{"compound": "NiSi2 contact on ZnSe (001)", "method": "r²SCAN", "interface energy per unit area [J/m^2]": 0.491}
{"compound": "BiOI on BiOBr", "method": "HSE06 with r²SCAN's spin-orbit shift", "computed band gap Eg of the bottom layer [eV]": 3.08, "computed band gap Eg of the top layer [eV]": 2.01}
{"compound": "rhombohedral GeSb2Te4 (0001) on orthorhombic AgCu2PS4 (010)", "method": "r²SCAN+rVV10", "interface separation energy [J/m^2]": 0.282, "shortest nearest-neighbour distance across the interface [Å]": 3.53, "interface dipole potential step ΔV [eV]": -0.0306}
{"compound": "orthorhombic AlGaN2 (100) [wurtzite (11-20)] on cubic Si (110)", "method": "r²SCAN+rVV10", "interface separation energy [J/m^2]": 2.60, "shortest nearest-neighbour distance across the interface [Å]": 1.79, "interface dipole potential step ΔV [eV]": -0.649}
{"compound": "Er2MgGa2", "space_group": "P4/mbm", "method": "r²SCAN", "shear modulus [GPa]": 46, "elastic modulus [GPa]": 113}
{"compound": "cubic LaP (100) on tetragonal SnO2 (100)", "method": "r²SCAN+rVV10", "interface separation energy [J/m^2]": 0.937, "shortest nearest-neighbour distance across the interface [Å]": 2.38, "interface dipole potential step ΔV [eV]": -1.83}
{"compound": "NaLa2(CO3)3F", "space_group": "P-6m2", "method": "r²SCAN", "magnetic moment per atom [μB per atom]": 0.00}
{"compound": "Fm-3m Ag(110) on Cmce FeSi2(110), fit 3", "method": "r²SCAN+rVV10", "shortest nearest-neighbour distance across the interface [Å]": 2.36, "interface dipole potential step ΔV [eV]": -0.716}
{"compound": "tetragonal HgI2 (001)/cubic Ge (100)", "method": "r²SCAN+rVV10 with HSE06 band edges", "ΔEv (film relative to the substrate) [eV]": -1.53, "ΔEc (film relative to the substrate) [eV]": -0.431}
{"compound": "hcp Er (10-10) on hexagonal WC (10-10)", "method": "r²SCAN+rVV10", "interface separation energy [J/m^2]": 4.13, "shortest nearest-neighbour distance across the interface [Å]": 2.40, "Φ(film) − Φ(substrate) [eV]": -1.92}
{"compound": "P-1 HfZrO4(001) [baddeleyite (001)] on I4/mmm Ca2ZnN2(001)", "method": "r²SCAN+rVV10 with HSE06 band edges", "ΔEv (film relative to the substrate) [eV]": -2.76, "ΔEc (film relative to the substrate) [eV]": 1.01}
{"compound": "Pm-3m ScPd3(111) on P63/mmc Ru(0001)", "method": "r²SCAN+rVV10", "interface separation energy [J/m^2]": 4.51, "shortest nearest-neighbour distance across the interface [Å]": 2.76, "Φ(film) − Φ(substrate) [eV]": -0.550}